Calculated properties

* Si(111), with one H on each top Si atom, reaction Si-H* + BCl3 → Si-BCl2* + HCl (ligand exchange on a hydrogen-ended surface), 1.15 nm² cell: HSE06-D3(BJ)//r²SCAN+rVV10 (remark: not checked against measurements) activation energy Ea measured from the adsorbed state 1.57 eV, E(TS) − E(separated reactants) 1.23 eV, back-reaction barrier from the surface-bound products 0.94 eV, maximum rise in energy from any state to a later one on the full reaction and desorption profile 1.57 eV
* methylated amorphous SiO2 with 2.8 Si-CH3/nm² and 1.4 OH/nm² (model of SiOCH), reaction O-H* + Ir(acac)3 → O-Ir(acac)2* + Hacac (Ir(acac)3 = tris(acetylacetonato)iridium) at a full inhibitor layer of (dimethylamino)trimethylsilane (bound by SiMe3(NMe2) + H* → SiC3H9* + C2H7N; 0.7 per nm²), surface cell area 1.45 nm²: optB88-vdW//r²SCAN+rVV10 (remark: not checked against measurements; crowded by its periodic images; one patch of a glass that a learned potential made; the slab may have a lower form) activation barrier relative to the adsorbed state 2.46 eV